Simulation summary

InPuO4 (space group Cmmm) / r2SCAN meta-GGA / nearest neighbours (Pu–O): 2.07 Å / nearest neighbours (In–O): 2.14 Å
Bi2SeCl2 (space group C2/m) / r²SCAN shifted to the HSE06 gap with spin–orbit coupling / refractive index at long wavelengths: 4.06 / electronic permittivity: 16.5 / refractive index at 589 nm: 3.09 / birefringence at long wavelengths: 2.074 / birefringence at 589 nm: 0.551 / onset of direct absorption at 1 per μm: 0.41 eV